With mBEEF, we obtain for Co2 Pt1 Ti1 (P4/mmm) (-2.25% equibiaxial strain in (001)) (remark: doubtful) a volume of 12.5 A^3/atom.
With PET-OMat-S (machine-learned potential), we obtain for CsCl-type CoSi (Pm-3m) a volume of 10.8 A^3/atom.
Calculations on Ge1 Sc3 (Pm-3m) with r²SCAN yield a volume of 20.4 A^3/atom.
Calculations on Br6 Ca1 Th1 (C2/m) with rVV10 yield a volume of 35.4 A^3/atom.